First-principles data

1. Si(111), with one H on each top Si atom, etch step (*Si)3Si(OH) + HF(g) → (*Si)2SiF(OH) + *SiH (HF breaking the Si-Si back bond), 1.15 nm² cell: HSE06-D3(BJ)//r2SCAN+rVV10 (remark: r2SCAN+rVV10 missed its lab check on barriers) Ea (from the adsorbed state) 2.09 eV, transition-state energy minus the sum of the isolated reactant energies 1.67 eV, ΔE‡_rev 2.02 eV
2. non-crystalline SiO2 with 4.1 surface OH groups per square nanometer, reaction O-[C3H9Si]* + Ru(acac)2(CO)2 → O-Ru(acac)(CO)2* + [C3H9Si]acac (Ru(acac)2(CO)2 = bis(acetylacetonato)dicarbonylruthenium) at a full inhibitor layer of (dimethylamino)trimethylsilane (bound by SiMe3(NMe2) + H* → SiC3H9* + C2H7N; 2.8 per nm²), less one molecule per cell,, 1.45 nm² of surface per supercell: r2SCAN+rVV10 (remark: not checked against measurements; a higher saddle may lie on the way; crowded by its periodic images; one patch of a glass that a learned potential made; the slab has a lower form) activation barrier relative to the adsorbed state 3.09 eV
3. amorphous Si3N4 with 4.3 NH2 and 4.3 NH per nm², reaction N-H* + SiMe2(tBu)(NMe2) → N-SiMe2(tBu)* + HNMe2 (SiMe2(tBu)(NMe2) = (tert-butyl)(dimethylamino)dimethylsilane), 1.16 nm² cell: ωB97M-V//r2SCAN+rVV10 (remark: r2SCAN+rVV10 missed its lab check on barriers; its edge-sharing tetrahedra may be unusually reactive; one patch of a glass that a learned potential made; the slab has a lower form) activation barrier relative to the adsorbed state 1.64 eV, transition-state level, with the zero of energy at the separated reactants 0.83 eV